Simulation summary

C12H24B2F8GdNa5O21 (space group R32); r2SCAN+rVV10 shifted to the HSE06 gap; n∞ 1.49; ion-clamped dielectric constant 2.22; RI at 589 nm 1.50; zero-frequency electronic birefringence Δn(0) 0.004; birefringence at 589 nm 0.003; Abbe no. 76
Ag10Si3S11 (space group P-1); r2SCAN shifted to the HSE06 gap; n∞ 2.52; ion-clamped dielectric constant 6.35; RI at 589 nm 2.69; zero-frequency electronic birefringence Δn(0) 0.070; birefringence at 589 nm 0.093; direct absorption edge (α = 1 μm⁻¹) 2.69 eV